Simulation summary

formula	space group	case	method	remark	result
YbCu2Si2	-	(100) film, about 8 Å thick, with Au for the outermost Cu	DFT-PBEsol	doubtful	density of states within about 0.2 eV of the Fermi energy 1.365 states/eV per atom
hexagonal LaZnSi	P-6m2	(11-20) slab, 4.2-Å-thick slab	r2SCAN+SOC	-	density of states within about 0.2 eV of the Fermi energy 1.073 states/eV per atom
tetragonal ThIrSi₃	I4mm	(100) slab, 8.5-Å-thick slab	DFT-PBEsol	-	density of states within about 0.2 eV of the Fermi energy 0.344 states/eV per atom
tetragonal WPt₄Cu₃	I4/mmm	-	DFT-PBEsol	-	density of states within about 0.2 eV of the Fermi energy 0.540 states/eV per atom; arithmetic mean of the Voigt and Reuss shear moduli 92.31 GPa; VRH-averaged elastic modulus E 245.5 GPa; stiffness matrix element C11 325.7 GPa; stiffness matrix element C12 209.5 GPa; stiffness matrix element C13 195.8 GPa
hexagonal Ti₃ZnN	P6₃/mmc	(10-10) slab, 9.8-Å-thick slab	DFT-PBEsol	-	density of states within about 0.2 eV of the Fermi energy 0.842 states/eV per atom
TiAu3Zn2	P4/mmm	(110) surface, 6.5 Å film	DFT-HSE06	-	density of states within about 0.2 eV of the Fermi energy 0.293 states/eV per atom; spin polarization around the Fermi energy -4.22 %; maximum site-projected spin moment 1.464 Bohr magnetons
NbRhPt₃	-	(001) slab, film thickness ca. 8 Å, Miller indices {110} referred to the underlying tetragonal lattice	DFT-HSE06	-	density of states within about 0.2 eV of the Fermi energy 0.506 states/eV per atom
tetragonal MoIr₂Al	P4/mmm	-	DFT-r2SCAN	-	density of states within about 0.2 eV of the Fermi energy 0.268 states/eV per atom; Fermi-surface average of v_F 7.547 10⁵ m/s
tetragonal Sc₂RhPd	P4/mmm	(110) slab, 9.0-Å-thick slab	r2SCAN+SOC	-	density of states within about 0.2 eV of the Fermi energy 0.659 states/eV per atom
tetragonal V₃Fe₂	P4/mmm	(110) slab, 4.1-Å-thick slab	DFT-r2SCAN	doubtful	density of states within about 0.2 eV of the Fermi energy 0.868 states/eV per atom; spin polarization around the Fermi energy -2.69 %; maximum site-projected spin moment 2.002 Bohr magnetons
MgHfZrZn	P4mm	-	DFT-HSE06	-	density of states within about 0.2 eV of the Fermi energy 0.710 states/eV per atom; Fermi-surface average of v_F 3.594 10⁵ m/s
monoclinic CaAgGe₂	P2₁/m	-	DFT-PBEsol	-	density of states within about 0.2 eV of the Fermi energy 0.254 states/eV per atom
Zr3NbPd2	P4/mmm	(101) surface, 12.7 Å film	r2SCAN+D3(BJ)	-	density of states within about 0.2 eV of the Fermi energy 1.057 states/eV per atom
monoclinic Ti₂Pt₃Zn	C2/m	(100) slab, 12.3-Å-thick slab	HSE12	-	density of states within about 0.2 eV of the Fermi energy 0.237 states/eV per atom; spin polarization around the Fermi energy -15.64 %; maximum site-projected spin moment 0.873 Bohr magnetons
monoclinic PtTe₅	P2/m	-	HISS	-	density of states within about 0.2 eV of the Fermi energy 0.096 states/eV per atom
hexagonal MnFeAs	P-62m	(10-10) slab, 21.4-Å-thick slab	HISS	-	density of states within about 0.2 eV of the Fermi energy 0.254 states/eV per atom; spin polarization around the Fermi energy 22.04 %; maximum site-projected spin moment 4.125 Bohr magnetons
tetragonal Ta₂Mn	I4/mmm	(001) slab, 9.7-Å-thick slab	MS-B86bl	-	density of states within about 0.2 eV of the Fermi energy 0.933 states/eV per atom
orthorhombic WRuCu₂Al₆	Amm2	(010) slab, 8.5-Å-thick slab	r2SCAN+SOC	-	density of states within about 0.2 eV of the Fermi energy 0.403 states/eV per atom
Sc5Co	C2/m	-	DFT-PBEsol	-	density of states within about 0.2 eV of the Fermi energy 1.303 states/eV per atom
ZrTi4Ir	C2/m	-	HSE12	-	density of states within about 0.2 eV of the Fermi energy 0.505 states/eV per atom
trigonal PdAuNiSn₂	P3m1	-	DFT (LDA)	-	density of states within about 0.2 eV of the Fermi energy 0.392 states/eV per atom
monoclinic ordered InAs₀.₂₅Sb₀.₇₅	C2/m	(010) slab, 8.3-Å-thick slab	DFT-HSE06	-	density of states within about 0.2 eV of the Fermi energy 0.445 states/eV per atom
orthorhombic Ti₃ZnAl	Cmcm	(001) slab, 7.8-Å-thick slab	DFT (LDA)	-	density of states within about 0.2 eV of the Fermi energy 1.327 states/eV per atom
rhombohedral Cu₂MoCl₆	R3	nanosheet, 2 layers thick	DFT-r2SCAN	-	density of states within about 0.2 eV of the Fermi energy 0.560 states/eV per atom; spin polarization around the Fermi energy 99.99 %; maximum site-projected spin moment 1.814 Bohr magnetons
FeCo6Pd	P3m1	-	HSE12	doubtful: the run may have ended in a false, metastable or unconverged electronic or spin state	density of states within about 0.2 eV of the Fermi energy 0.188 states/eV per atom; spin polarization around the Fermi energy 10.67 %
NbRhPtCu	I-4m2	(100) surface, 7.8 Å film	DFT (LDA)	-	density of states within about 0.2 eV of the Fermi energy 1.036 states/eV per atom
tetragonal MgIrGe	P4/nmm	(100) slab, 12.2-Å-thick slab	DFT-PBEsol	-	density of states within about 0.2 eV of the Fermi energy 0.567 states/eV per atom
rhombohedral Ti₂Au₂C	R-3m	(10-11) slab, 10.5-Å-thick slab	DFT-HSE06	-	density of states within about 0.2 eV of the Fermi energy 0.400 states/eV per atom
hexagonal TaRh₃	P6₃/mmc	(0001) slab, 4.4-Å-thick slab	DFT-HSE06	-	density of states within about 0.2 eV of the Fermi energy 0.694 states/eV per atom
ZrIn3	I4/mmm	(100) surface, 4.2 Å film	DFT-HSE06	-	density of states within about 0.2 eV of the Fermi energy 0.581 states/eV per atom
tetragonal Sc₅RhAg₄	P4/mmm	(101) slab, 9.7-Å-thick slab	optB88-vdW	-	density of states within about 0.2 eV of the Fermi energy 1.027 states/eV per atom
hexagonal Mg₂Rh	P-62m	(10-10) slab, 19.4-Å-thick slab	DFT-HSE06	-	density of states within about 0.2 eV of the Fermi energy 0.271 states/eV per atom